First-principles data

[r2SCAN+rVV10//rev-vdW-DF2] surface reaction TiCl4* + SiI3* → TiCl3* + SiClI3* on an Si-terminated (021) slab of C49-TiSi2 (axes a < c < b) (remark: the same calculation in rev-vdW-DF2 missed its lab check; the surface itself rearranges; an adsorbate has partly split; close to its periodic image, so may depend on the cell's size; DFT didn't follow the whole path): activation barrier from the separately adsorbed reactants = 0.35 eV
[DFT-HSE06] monoclinic HfO2 in P21/c, La on Hf's site next to La on Hf's site, charge -1, spin 1/2, about C1 symmetry, nucleus: O with 2 Hf at 2.15 to 2.16 Å and 1 La at 2.54 Å, with the most spin (remark: this charge is never the stable one): principal ¹⁷O hyperfine value (smallest in size) = 73.8 MHz, principal ¹⁷O hyperfine value (middle in size) = 74.2 MHz, principal ¹⁷O hyperfine value (largest in size) = -292 MHz, core-polarization part of the isotropic ¹⁷O hyperfine coupling = 104 MHz
[LAK on r2SCAN geometries] In-Ga-Zn oxide (amorphous, 3:2:1 metal atomic ratio), O atom (bonded to 1 In, 1 Ga and 2 Zn; 3.35 Å from the defect) at interstitial H (charge -1; as a hydroxyl; nearest metals Zn at 2.4 Å, Ga at 2.4 Å, Ga at 2.5 Å, Ga at 2.7 Å and In at 2.9 Å) (remark: such values missed their lab check; a learned potential made the glass; metals trap two of the electrons, and in HSE06 such forms are almost never as stable as charge +1; includes a lasting rearrangement of the glass): quadrupole coupling C_Q of ¹⁷O = 2.74 MHz
[PBEsol ΔSCF on r2SCAN+rVV10 geometries] clean In2O3(111) (bixbyite, space group Ia-3), O atom (bonded to H and C) of intact adsorbed HCOOH, coverage 0.56 per nm² (remark: at best metastable, as a reacted form is lower; a bond of the surface opens): core-level O 1s binding energy (from the vacuum level of the adsorbate-free surface, calibrated to one measured line) = 537.26 eV, core-level O 1s binding-energy shift (relative to the substrate's own line) = 2.15 eV
[DD-PBE0 on HSE06 geometries] ordered Hf0.5Zr0.5O2 in Pc, monoclinic, F_O-Y_Hf pair, polar orthorhombic phase, Hf and Zr in alternate (001) planes, charge +1, spin 1/2, on the O site with 2 Hf and 1 Zr at a mean 2.11 Å, about C1 symmetry, nucleus: Zr with 7 O at 2.09 to 2.26 Å, 2.12 Å from the atom with the most spin (remark: a lower, rearranged state exists): net spin on the atom (in its Voronoi cell) = -0.009 electrons
[PBE0-D3(BJ)/SMD//B3LYP-D4] aqueous etch step in which F⁻ breaks the Ge-O bond of GeH3-OH, 3 further explicit waters, etchant at 1 mol/L, associative path (remark: this method missed its lab check; rough, as its top isn't a saddle): log10 of the Eyring rate per bond in s⁻¹ (25 °C, 1 mol/L of etchant) = -2.1
[DFT-r2SCAN] P-4m2 Si3Ge with 1.9×10²⁰ Sn atoms/cm³ occupying 0.521% of the Si positions, ordered alloy, periodic array of neutral dopants, site beside 2 Si and 2 Ge, at the undoped r2SCAN lattice, site symmetry mm2, no spin-orbit coupling (remark: the same calculation in HSE06 missed its lab check; another form is close in energy, and other methods may prefer it): computed change in the band gap on doping (between the host-like band edges) = -0.008 eV
[PBEsol ΔSCF on r2SCAN+rVV10 geometries] bare monoclinic ZrO2(-111), Si atom (bonded to 2 H and I, and to O of the surface) of intact adsorbed SiH2I2, coverage 0.75 per nm² (remark: its lab check passed, but had no case like this; partly dissociated, with a bond stretched by over 18%; at best metastable, as a reacted form is lower): core-level Si 2p3/2 binding energy (from the vacuum level of the adsorbate-free surface, calibrated to one measured line) = 106.63 eV